DFT results

We ran DFT (r2SCAN) on GaGeO3 (space group P-31m, trigonal) and found that its shallow-acceptor binding energy (hydrogenic effective-mass model) is 259.3 meV, its effective Bohr radius of a hydrogenic acceptor is 3.2 Å, its shallow-donor binding energy in the hydrogenic effective-mass approximation is 61.6 meV, its donor Bohr radius is 12.9 Å and its ε_static (point-charge screening) is 9.0.
We ran DFT (r2SCAN) on TiGe3O6 (space group R3, rhombohedral) and found that its shallow-acceptor binding energy (hydrogenic effective-mass model) is 53.9 meV, its effective Bohr radius of a hydrogenic acceptor is 9.4 Å and its ε_static (point-charge screening) is 14.3.
We ran DFT (r2SCAN) on Cd4Ge3SiP8 (space group P-4, tetragonal) and found that its shallow-acceptor binding energy (hydrogenic effective-mass model) is 25.5 meV, its effective Bohr radius of a hydrogenic acceptor is 21.4 Å, its shallow-donor binding energy in the hydrogenic effective-mass approximation is 11.9 meV, its donor Bohr radius is 46.8 Å and its ε_static (point-charge screening) is 12.9.
When InMgLiS3 (space group Imm2, orthorhombic) is calculated with r²SCAN+rVV10, the shallow-acceptor binding energy (hydrogenic effective-mass model) is 40.6 meV, the effective Bohr radius of a hydrogenic acceptor is 8.4 Å, the shallow-donor binding energy in the hydrogenic effective-mass approximation is 22.9 meV, the donor Bohr radius is 15.4 Å and the ε_static (point-charge screening) is 20.2.
When Li3SeF (space group Pm-3m) is calculated with DFT (r2SCAN), the shallow-acceptor binding energy (hydrogenic effective-mass model) is 49.06 meV, the effective Bohr radius of a hydrogenic acceptor is 7.6 Å and the ε_static (point-charge screening) is 18.6.
When TiZrBa2S6 (space group P21/c, monoclinic) is calculated with r²SCAN+rVV10, the shallow-acceptor binding energy (hydrogenic effective-mass model) is 11.7 meV, the effective Bohr radius of a hydrogenic acceptor is 16.5 Å, the shallow-donor binding energy in the hydrogenic effective-mass approximation is 20.9 meV, the donor Bohr radius is 9.9 Å and the ε_static (point-charge screening) is 37.8.
We ran r²SCAN+rVV10 on β-InTlS2 and found that its shallow-acceptor binding energy (hydrogenic effective-mass model) is 12.2 meV, its effective Bohr radius of a hydrogenic acceptor is 21.2 Å, its shallow-donor binding energy in the hydrogenic effective-mass approximation is 6.4 meV, its donor Bohr radius is 40.6 Å and its ε_static (point-charge screening) is 27.2.
When stibiotantalite (TaSbO4) is calculated with DFT (r2SCAN), the shallow-acceptor binding energy (hydrogenic effective-mass model) is 17.0 meV, the effective Bohr radius of a hydrogenic acceptor is 6.4 Å and the ε_static (point-charge screening) is 65.9.